{"formula": "Na3CaMg5Al3P8", "sg": "P1", "xc": "HSE06", "calculated smallest direct band-gap energy E_g,dir [eV]": 2.48}
{"formula": "Ba2SnSe3F2", "sg": "Pnma", "case": "(011) face", "xc": "r²SCAN+rVV10", "VBM depth below vacuum [eV]": 5.01}